Calculated properties

Q: What does DFT (r2SCAN) give for Al2Zn2La [I4/mmm, tetragonal]?
A: The plasma energy (a) is 5.2 eV and the plasma energy (c) is 3.9 eV.

Task: estimate the DFT (r2SCAN) result for Heusler ScCu2In [Fm-3m].
Answer: plasma energy 5.0 eV, root mean square Fermi speed 0.63 ×10⁶ m/s, coupling weighted logarithmic mean phonon energy 14 meV, coupling weighted root mean square phonon energy 17 meV, lambda times mean square phonon energy 85 meV² and phonon energy below which half of lambda lies 13 meV

Task: estimate the PBEsol+SOC result for Ru3W [P63/mmc, hexagonal].
Answer: plasma energy (a) 4.7 eV and plasma energy (c) 6.7 eV

Task: estimate the DFT (r2SCAN) result for Pd5Y3 [Cmcm, orthorhombic].
Answer: plasma energy 3.4 eV, root mean square Fermi speed 0.52 ×10⁶ m/s, states of both spins at Fermi level 0.33 per eV per atom, electron phonon coupling lambda 0.21, transport electron phonon coupling 0.21 and phonon energy below which half of the transport coupling lies 9.7 meV

Task: estimate the DFT (r2SCAN) result for Ag2Pd3Ba [P6/mmm, hexagonal].
Answer: plasma energy (a) 3.5 eV and plasma energy (c) 4.2 eV

Task: estimate the DFT (r2SCAN) result for Cu2Th [P6/mmm, hexagonal].
Answer: plasma energy (a) 5.1 eV and plasma energy (c) 4.0 eV

Task: estimate the DFT (r2SCAN) result for ZrAs2 [Pnma, orthorhombic].
Answer: plasma energy 1.8 eV, root mean square Fermi speed 0.45 ×10⁶ m/s, coupling weighted logarithmic mean phonon energy 19 meV, coupling weighted root mean square phonon energy 21 meV, lambda times mean square phonon energy 66 meV² and phonon energy below which half of lambda lies 21 meV

Task: estimate the DFT (r2SCAN) result for 3R-CaSi2 [R-3m, rhombohedral].
Answer: plasma energy (a) 1.8 eV and plasma energy (c) 2.5 eV

Q: What does DFT (r2SCAN) give for Au5K [P6/mmm, hexagonal]?
A: The plasma energy is 5.6 eV, the root mean square Fermi speed is 1.07 ×10⁶ m/s, the coupling weighted logarithmic mean phonon energy is 7.2 meV, the coupling weighted root mean square phonon energy is 8.4 meV, the lambda times mean square phonon energy is 22 meV² and the phonon energy below which half of lambda lies is 6.8 meV.

Q: What does DFT (PBEsol) give for TiMnAl2 [P4/mmm]?
A: The plasma energy (carriers by spin, majority) is 3.0 eV, the states at Fermi level (carriers by spin, majority) is 0.31 per eV per atom, the electron phonon coupling lambda (carriers by spin, majority) is 0.31, the transport electron phonon coupling (carriers by spin, majority) is 0.32, the plasma energy (carriers by spin, minority) is 2.9 eV and the states at Fermi level (carriers by spin, minority) is 0.37 per eV per atom.

Task: estimate the DFT (r2SCAN) result for antifluorite Rh2P.
Answer: plasma energy 6.9 eV, root mean square Fermi speed 0.91 ×10⁶ m/s, coupling weighted logarithmic mean phonon energy 20 meV, coupling weighted root mean square phonon energy 27 meV, lambda times mean square phonon energy 130 meV² and phonon energy below which half of lambda lies 19 meV

Task: estimate the DFT (r2SCAN) result for CaMg5Ga2 [Immm].
Answer: plasma energy (a) 4.6 eV, plasma energy (b) 4.5 eV and plasma energy (c) 5.0 eV